Calculated properties

Formula	Symmetry	System	Method	Remark	Result
SrLaAgSe3(010) slab	P2_1/m	8.5 Å film	r²SCAN	-	electron affinity 3.03 eV
Co3CuNi4	P2/m	-	PBEsol	-	formation energy 0.04 eV/atom
Ga7AlAs8	Cm	neutral As vacancy (site 8 of 8), 48-atom cell	WC	doubtful	net spin moment of the cell 0.372 μB; largest spin moment on one atom 0.034 μB
La4Cu2O(100) slab	I4/mmm	12.3 Å film	HISS	-	work function 2.46 eV
PtGeSb(001) slab	P2_1/c	5.8 Å film	PBEsol	-	work function 4.40 eV
SrPtTeO6(11-20) slab	P312	7.9 Å film	HSE06	-	mean distance to the nearest neighbour 1.953 Å; distance between the film's outermost nuclei 7.246 Å; shortest distance between two atoms 1.810 Å
Sc3Sb2Te	C2/c	-	WC	-	calculated band gap 0.00 eV
Ag2CrGaO4	C2/m	neutral Ag vacancy, 32-atom cell	LDA	doubtful	net spin moment of the cell 0.196 μB; largest spin moment on one atom 2.508 μB
V4W5(010) slab	C2/m	6.5 Å film	HSE03	-	density of states within about 0.2 eV of the Fermi level 0.901 states/eV per atom
Ag2O3	Fdd2	Pd substituting for Ag, 1 in 12	HSE06	doubtful: it includes the strain energy of another functional's geometry	substitution energy -0.85 eV
Pb3SnS2Se2	Pmm2	neutral Pb vacancy (site 2 of 3), 32-atom cell	SCAN	-	calculated widest gap near the Fermi level 0.342 eV; calculated gap between filled and empty levels 0.000 eV
Cd3S2Se	Immm	neutral interstitial H atom, 30-atom cell, from the pure elements	LDA	doubtful: it includes the strain energy of another functional's geometry	formation energy 0.01 eV
In2AlN2As	P3m1	neutral interstitial H atom, 24-atom cell, from the pure elements	PBEsol	-	formation energy 0.56 eV
HfTi2Ni2Si3	Pm	neutral antisite Hf on the Ni sublattice (3-fold site), 32-atom cell, from the pure elements	r²SCAN	-	formation energy 1.07 eV
ScCu4ZnAl2	P4/mmm	Si incorporated on the Al sublattice (8-fold site), 1 in 8	PBEsol	-	density of states within about 0.4 eV of the Fermi level 0.384 states/eV per atom
CsTl4I5	Immm	-	PET-OMat-S (machine-learned potential)	-	formation energy -0.96 eV/atom
AuSbTe2	Cmmm	I incorporated on the Te sublattice, 1 in 16	optB88-vdW	doubtful: it includes the strain energy of another functional's geometry	substitution energy -0.22 eV
YScAs	P4/nmm	(100) surface, 12.2 Å film	PET-MAD-S 1.6 (machine-learned potential)	-	surface energy 1.22 J/m2
Hg6SSe2Te3	P1	-	r²SCAN	-	lattice constant a 4.468 Å; lattice constant b 8.959 Å; lattice constant c 10.03 Å
Al2PAs	I-42d	-	rSCAN	-	volume 21.6 Å³/atom
LaCu4Ga	F-43m	Zn incorporated on the Cu sublattice, 1 in 16	r²SCAN	-	lattice constant a 7.254 Å; mean distance from the doped site to its 6 nearest neighbours 2.565 Å; change in volume per atom 0.856 %
Mn2CoAl	F-43m	-	HSE06	doubtful: the moment doesn't fit the electron count, so bands are partly filled on this k-mesh	calculated gap between filled and empty levels 0.000 eV; largest spin moment on one atom 3.737 μB
Sn4GeS4Se6	Cm	sheet, 2 layers	HSE06+D3(BJ)	-	mean electron effective mass 0.36 m_e
NiPdPt6Ge4	Pm	-	PBEsol	doubtful: it relaxed to a cell whose proportions differ from the given one's by over 8%	calculated band gap 0.00 eV
Ti3Pt2PdZn2Al	Amm2	(010) surface, 6.4 Å film	LDA	-	density of states within about 0.2 eV of the Fermi level 1.155 states/eV per atom
CaAgBi	Cmc2_1	neutral Ca vacancy, 24-atom cell, from the pure elements	r²SCAN	doubtful	formation energy 2.66 eV
Mn2Fe5Al(100) slab	I4/mmm	5.8 Å film	r²SCAN	doubtful	work function 4.62 eV
Ga2Al3	R-3m	Zn incorporated on the Al sublattice (next to 6 Al and 6 Ga), 1 in 21	PBEsol	doubtful	density of states within about 0.4 eV of the Fermi level 0.360 states/eV per atom
Ti5TaIn4	P4/mmm	-	PBEsol	-	formation energy -0.15 eV/atom
ZrTiFe2(110) slab	P4/mmm	4.3 Å film	PBEsol	-	density of states within about 0.2 eV of the Fermi level 1.339 states/eV per atom; spin polarisation near the Fermi level -45.20 %; largest spin moment on one atom 1.355 μB
ScSb	P63/mmc	(11-20) surface, 8.2 Å film	PBEsol	-	surface energy 1.10 J/m2
YPb3	Pm-3m	Ca substituting for Y, 12.5% Ca	LDA	doubtful	density of states within about 0.4 eV of the Fermi level 0.494 states/eV per atom